Simulation summary

Calculations on a 2D form of ZrSnS2Se2 in P2/m, no. 10 (2L) with r2SCAN+rVV10+SOC yield a workfunction of 6.4 eV.
With AM05, we obtain for the (010) surface of TiSi in Cmmm (12.7 Å film) a workfunction of 3.3 eV.
Calculations on the (100) surface of RuNbO4 in Cmmm (13.0 Å film) with optB88-vdW yield a workfunction of 5.1 eV.
Calculations on a (0001) film of Ru (about 11 Å thick, with Pt for the outermost Ru) with r2SCAN+rVV10 yield a workfunction of 5.5 eV.
With DFT (PBE), we obtain for a (0001)-oriented surface of TaGe2 in P6_222, no. 180 (9.0 Å thick layer) a workfunction of 4.3 eV.
With DFT (PBE), we obtain for a (100)-oriented surface of TiPdAlAs in Pmn2_1, no. 31 (9.0 Å thick layer) a workfunction of 4.1 eV.
Calculations on a (001)-oriented surface of NbS2 in P4_2/mnm, no. 136 (4.9 Å thick layer) with DFT (PBEsol) yield a workfunction of 4.9 eV.
With DFT (r2SCAN), we obtain for a 2D form of alpha-TiBr3 (2L) a workfunction of 5.2 eV.
With DFT (PBEsol), we obtain for a slab cut parallel to the (11-20) plane of Bi (~12 Å thick, outermost Bi replaced by In) a workfunction of 3.8 eV.
Calculations on a (11-20)-oriented surface of Y2Sc2Si3 in P-6m2, no. 187 (7.1 Å thick layer) with DFT (r2SCAN) yield a workfunction of 3.7 eV.
With WC, we obtain for a (010)-oriented surface of TiNbO4 in Cmmm, no. 65 (13.6 Å thick layer) a workfunction of 4.5 eV.
With PBE+D3(BJ), we obtain for a sheet of TiSnS2Se2 in C2/m (2 layers) a workfunction of 5.9 eV.